First-principles data

## interstitial N at the metastable form of the coincidence interface of IrAl(110) with O-terminated α-quartz SiO2(0001), one solute atom per 1.27 nm², matched at 10:6 surface cells, rotated by 0°, SiO2 strained by 1.4% and -0.6%
PBEsol results
remark: the same calculation in r2SCAN missed its lab check; an idealized interface, with no sites tried inside the SiO2; the partner has distorted; the clean interface may be only metastable; the conductor would break within itself first; the fracture surfaces are metastable; the bare oxygen-rich face may have a lower form
Rice-Wang ΔW_sep per solute, solute retained on the cleaved IrAl surface (< 0 embrittling): -0.21 eV

## Al-site P at the commensurate NiAl(110)/3C-SiC(111) heterointerface, Si-terminated on the SiC side, one solute atom per 1.16 nm², matched at 10:14 surface cells, rotated by 10.9°, SiC strained by 1.4% and -0.6%
RPBE results
remark: the same calculation in r2SCAN missed its lab check; an idealized interface, with no sites tried inside the SiC
Rice-Wang ΔW_sep per solute, solute retained on the cleaved NiAl surface (< 0 embrittling): 0.00 eV

## Ru_Ti substitutional defect at the (011) twin boundary in C54-type TiSi₂, one solute atom per 1.13 nm², with a the shortest axis and c the longest
r²SCAN results
remark: not checked against measurements
Rice-Wang embrittlement energy per solute atom, signed negative for embrittlers and positive for cohesion enhancers, solute at its lowest-energy site on either fracture surface: -0.84 eV
ΔW_sep per unit area with the solute on its preferred fracture surface, at the most stable site: -0.12 J m⁻²
surface binding energy of the solute with respect to a substitutional site in bulk TiSi₂, most stable site on either fracture surface, negative for binding: -0.75 eV

## W segregated to the coincidence interface between Mo(110) and N-terminated wurtzite AlN(0001̄), one solute atom per 0.84 nm², matched at 6:5 surface cells, rotated by 19.5°, AlN strained by 1.4% and -0.6%
PBEsol results
remark: the same calculation in r2SCAN missed its lab check; an idealized interface, with no sites tried inside the AlN
solute-induced change in the work of separation per solute atom in the Rice-Wang model, solute on the Mo side after fracture (negative = embrittling): 0.01 eV